Compound & Space group & Functional & Result \\
\hline
monoclinic Ca1 Fe1 O5 Si1 & C2/c, monoclinic & r²SCAN+U & electron mass (at 3° from [10−1]) 1.1 m_e; electron mass (along [101]) 1.3 m_e; electron mass (along b) 18 m_e \\
La2Ga5Al & Amm2 & DFT (r2SCAN) & resistivity times mean free path along worst axis 37.8 ×10⁻¹⁶ Ω m² \\
hexagonal Ga2 H3 O9 P3 & P6$_{3}$/m, hexagonal & r²SCAN + SOC & r2SCAN gap with the coupling 6.35 eV \\
orthorhombic Lu2 O5 Ti1 & Pnma, orthorhombic & DFT (r2SCAN) & shear modulus 75.3 GPa; Young's modulus 195 GPa; Poisson ratio 0.29; density 7.76 g/cm³; hydrostatic bulk modulus 156 GPa; universal anisotropy index 0.26 \\